reaction Co(Cp)* + H* → Co* + CpH* on Co/Si-terminated CoSi(100) / rev-vdW-DF2 (remark: this method puts whole depositions too far uphill) / reaction energy at infinite separation of the adsorbed species: 1.49 eV
hydroxylated monoclinic ZrO2(-111), with 4.5 bridging OH per nm², reaction [C4H9S]* + Ru(tmm)(CO)3 → [C4H9S]Ru(tmm)(CO)2* + CO (Ru(tmm)(CO)3 = tricarbonyl(trimethylenemethane)ruthenium) at a full inhibitor layer of butanethiol (bound by BuSH + OH* → C4H9S* + H2O; 3.0 per nm²), 1.33 nm² cell / r2SCAN+rVV10 (remark: not checked against measurements) / E(adsorbed products) − E(separated reactants): 0.19 eV / reaction energy between isolated reactants and isolated products: 0.37 eV
the reaction CH3CHC* → CH2CHC* + H* on Al-terminated Al3Ti(110) / r2SCAN+rVV10//rev-vdW-DF2 (remark: not checked against measurements) / reaction energy at infinite separation of the adsorbed species: 0.31 eV
the reaction SiCl3N(CH3)2* → N(CH3)2* + SiCl3* on Si-terminated tetragonal WSi2(112) / RPBE//rev-vdW-DF2 (remark: not checked against measurements) / reaction energy at infinite separation of the adsorbed species: -1.37 eV